crystal  system  method  remark  result
aqueous-phase [Ti(C₂O₄)(OH)(H₂O)₃]+  distorted octahedral, singlet, ligand bound by 2 carboxyl O; ligand, in any protonation state: oxalate  ωB97M-V/SMD//B3LYP-D4 with no outer waters  -  HOMO energy -10.559 eV; LUMO energy (may be a diffuse state) -0.950 eV; continuum solvation energy -477.8 kJ/mol; dipole moment (about the center of mass) 24.72 D
InGaZnO₄ quenched into the amorphous state at 270 K ps⁻¹  96 O atoms, quenched sample no. 2, free of defects  r2SCAN  not checked against measurements; a learned potential made the glass  mean initial-state O 1s binding-energy shift (of the 4 bonded to 2 Ga and 1 Zn, relative to the mean of all) 0.30 eV; mean initial-state O 1s binding-energy shift (of the 3 bonded to 3 Ga, relative to the mean of all) 0.64 eV; mean initial-state O 1s binding-energy shift (of the 3 bonded to 1 Ga and 2 Zn, relative to the mean of all) -0.21 eV; mean initial-state O 1s binding-energy shift (of the 9 bonded to 2 In and 1 Ga, relative to the mean of all) 0.01 eV; mean initial-state O 1s binding-energy shift (of the 3 bonded to 2 In and 2 Ga, relative to the mean of all) 0.28 eV; mean initial-state O 1s binding-energy shift (of the 5 bonded to 2 In, 1 Ga and 1 Zn, relative to the mean of all) 0.18 eV
MoBr₄ adsorbed on Br-precovered Mo(110) with 5.3 Br atoms per nm²  simulation cell of 1.12 nm² in the surface plane  optB88-vdW//rev-vdW-DF2  the same calculation in rev-vdW-DF2 missed its lab check on clean surfaces; it may split as it lands; an adsorbed state may be short-lived  change in adsorption energy from the clean surface (positive if weaker) 2.83 eV
the reaction CH2CHCH(CH2)O* + O* → CH2CH(O)CHCH* + OH* on Ir(111)  -  RPBE//rev-vdW-DF2  not checked against measurements  reaction energy (each species adsorbed separately) 0.33 eV
bare (1̄11) surface of the monoclinic polymorph of ZrO₂  ordered monolayer of the phosphonic acid C6H7O3P (R-PO(OH)2 → RPO3H* + H*, R = phenyl, H* on a surface anion), 1-molecule cell, 2.25 molecules/nm²  r²SCAN+rVV10 on rev-vdW-DF2 geometries  not checked against measurements; protons moved, so the layer isn't quite the equation's product  reaction energy per molecule (from the uncoated surface and the gas, negative if favourable) -4.00 eV
hydroxylated HfO₂ (monoclinic) (1̄11), 2.3 terminal + 2.3 bridging OH/nm^2  reaction O-H* + Mo(NtBu)2(NMe2)2 → O-Mo(NtBu)2(NMe2)* + HNMe2 (first ligand exchange), 1.31 nm² slab cell  RPBE//r²SCAN+rVV10  r2SCAN+rVV10 missed its lab check on barriers; no saddle was found; the barrier from the intact adsorbed state is unknown  overall barrier (largest rise from any state to a later one, desorption included) 1.86 eV
Si(100)-(2×1):F with one F per dimer atom  etch step (*Si)2(*SiF)Si• + XeF2(g) → (*Si)2(*SiF)SiF + XeF(g) (the dangling bond taking F from XeF2), periodic slab with a lateral area of 1.18 nm²  HSE06-D3(BJ)//r²SCAN+rVV10  not checked against measurements  adsorption energy before reaction (negative if bound) -0.55 eV; reaction energy (from the separated reactants to the separated products) -3.17 eV; reaction energy (from the separated reactants to the adsorbed products, before desorption) -3.34 eV; desorption energy of the gaseous product 0.16 eV
4H-SiC  nearest-neighbor C_Si–N_C pair, polytype 4H, total charge Q = +1, local symmetry Cs  r2SCAN  -  mean distance from C to 3 C neighbours (for the defect's C) 1.533 Å; mean distance from N to 3 Si neighbours (for the defect's N) 1.782 Å; net spin moment 0 μB
isolated GaN(110) slab of 12 cation planes built from the B1 (Fm-3m) phase  without adsorbed species  one-shot HSE06 on r²SCAN+rVV10 orbitals and geometries  not checked against measurements; it may have no barrier to the lower form; only metastable; the k-mesh can miss a band edge  electron affinity (from the bulk band edge, mean of both faces) 4.33 eV
a-SiO₂ with a surface OH coverage of 4.1 per nm²  reaction WF6 → WF5* + F* at a full inhibitor layer of acetic acid (bound by AcOH + OH* → C2H3O2* + H2O; 3.4 per nm²), in-plane cell area 1.45 nm², pressure of the gas 10 Pa  transition-state theory on optB88-vdW//r²SCAN+rVV10  not checked against measurements; one patch of a glass that a learned potential made; other bonds change too; the product can fall back, so it assumes a further step that takes 1 s; the slab has a lower form; with estimated vibrations  log10 of the net rate per site in s⁻¹, ignoring competing reactions (250 °C) -11.8; log10 of the net rate per site in s⁻¹, ignoring competing reactions (400 °C) -12.3; log10 of the net rate per site in s⁻¹, ignoring competing reactions (550 °C) -12.7
amorphous indium-gallium oxide (3:1 In:Ga)  O atom (neighbours In at 2.12 Å (which has 5 O), In at 2.15 Å (5 O), In at 2.20 Å (5 O), In at 2.27 Å (6 O)), quenched, defect-free, sample ID 4, 1 eV broadening applied, energy calibrant: measured ZnO peak  r²SCAN with half a core hole  such values missed their lab check; a learned potential made the glass  onset of the O K-edge absorption (where the cross-section reaches 0.25 Mb) 531.62 eV; centroid of the O K-edge absorption (over 528 to 548 eV) 538.33 eV; peak energy of the O K-edge absorption (1st of 3 peaks) 533.2 eV; peak energy of the O K-edge absorption (2nd of 3 peaks) 535.9 eV; peak energy of the O K-edge absorption (3rd of 3 peaks) 538.7 eV
Σ = 13 (320)[001] symmetrical tilt grain boundary decorated with oxygen in face-centred cubic Cu  interstitial solute, areal density 1.45 nm⁻²  r2SCAN  -  shortest O-Cu distance 2.04 Å; Bader charge of the O solute -1.14 e; expansion normal to the boundary, relative to the clean one 0.08 Å
perovskite SrTiO₃ with 4 Sr replaced by Ba in a supercell of 8 formula units  one quasi-random cell, (001) film at -1% biaxial strain, space group P42mc, pseudocubic axes a ≤ b  LDA  the same calculation in r2SCAN+rVV10 missed its lab check; for one orientation of the dopants; the cell is polar, so this may be a frozen ferroelectric's response; r2SCAN+rVV10 missed a lab check of how strain shifts anatase's soft mode; omits the quantum motion that keeps real SrTiO3 non-polar  soft-mode frequency along a 100 cm-1; soft-mode frequency along b 100 cm-1; soft-mode frequency along c 106 cm-1; soft-mode share of the ionic permittivity along a 0.38; soft-mode share of the ionic permittivity along b 0.38; soft-mode share of the ionic permittivity along c 0.12
amorphous indium gallium zinc oxide with an atomic ratio of In:Ga:Zn = 3:1:2  O atom (bonded to 4 In; 3.11 Å from the defect) at interstitial H (charge +1; as a hydroxyl; nearest metals Zn at 2.2 Å, Ga at 2.5 Å, In at 2.6 Å, In at 2.9 Å and In at 2.9 Å)  LAK on r²SCAN geometries  such values missed their lab check; a learned potential made the glass  quadrupole coupling C_Q of ¹⁷O 1.56 MHz
aqueous [SbCl2(OH)(H2O)]  seesaw, singlet  B3LYP-D4/C-PCM with no outer waters  -  shortest bond length from Sb to Cl 2.451 Å; longest bond length from Sb to Cl 2.509 Å; bond length from Sb to hydroxide 2.004 Å; bond length from Sb to water 2.553 Å
NH₂⁻ formation from TiF(NH₂) by gas-phase DEA with loss of neutral TiF  -  CCSD(T)//ωB97X-D3(BJ)  not checked against measurements  thermochemical threshold energy at 0 K 3.47 eV